Simulation summary

PBEsol on rescaled r²SCAN geometries predicts that an isolated [110] wire in vacuum, 0.43 nm in diameter, of hafnium nitride (#225) (wire stoichiometry Hf2N2, 4 atoms in the 1D unit cell, competing state with no spin polarization) has a ΔE per 4-atom cell with respect to the magnetic configuration with moments of up to 0.33 μB totalling 0 μB of 0.18 eV.